Calculated properties

zinc blende gallium antimonide, uniaxial strain ε = +1.6% along [001] | DFT (PBEsol) | softest optical mode frequency at q = 0 (negative if unstable) 218.6 cm-1
ordered GeS₀.₄Se₀.₆ (C2/m, #12) | MACE-MPA-0 (machine-learned potential) | softest optical mode frequency at q = 0 (negative if unstable) -70.78 cm-1
Ag2ZrWS6 (R3) | MACE-MPA-0 (machine-learned potential) | softest optical mode frequency at q = 0 (negative if unstable) 43.81 cm-1
IrMnO₄ (Cmmm, #65) | PET-OMat-S (machine-learned potential) (remark: not the ground state) | softest optical mode frequency at q = 0 (negative if unstable) 125.2 cm-1
CoFe₄Ni₂Pt (P4mm, #99) | EAM (force field) (remark: doubtful: it relaxed to a cell whose proportions differ from the given one's by over 8%) | softest optical mode frequency at q = 0 (negative if unstable) 87.12 cm-1
tetragonal hafnium oxide, +1.5% biaxial strain parallel to (001) | DFT (PBEsol) (remark: doubtful) | softest optical mode frequency at q = 0 (negative if unstable) 39.45 cm-1
4H-silicon carbide (P6₃mc, #186), uniaxial strain ε = +1% along [112̄0] | Tersoff (force field) | softest optical mode frequency at q = 0 (negative if unstable) 213.8 cm-1
GaN₂Y (P4̄m2, #115), using the InGaN₂ cell parameters | DFT (PBEsol) | softest optical mode frequency at q = 0 (negative if unstable) 154.3 cm-1 | ε∞ (isotropic average) 7.079 | directionally averaged long-wavelength refractive index 2.661